First-principles data

formula; case; method; result
the gas-phase oxidative addition RhH(CO)3 + CH3CH2I → RhH(C2H5)I(CO)3; -; ωB97X-D3(BJ); "C···I separation in the product after cleavage of this bond 3.43 angstrom; residual C···I Mayer bond order in the product after cleavage of that bond 0.00; d(Rh–C) of the new bond in the product 2.13 angstrom; Mayer bond order between the newly bonded Rh and C atoms in the product 0.80; d(Rh–I) of the new bond in the product 2.70 angstrom; Mayer bond order between the newly bonded Rh and I atoms in the product 0.89"
transition state of the gas-phase oxidative addition Ru(cod)(CO)2 + CH3CH2I → Ru(C2H5)(cod)I(CO)2; "singlet path; cod: 1,5-cyclooctadiene"; ωB97X-D3(BJ); "length of the C-I bond being cleaved 2.50 angstrom; order of the breaking carbon-iodine bond from Mayer analysis 0.61; forming Ru–C bond length 2.78 angstrom; Mayer bond index for the forming Ru-C bond 0.30; forming Ru–I bond length 2.77 angstrom; Mayer bond index for the forming Ru-I bond 0.57"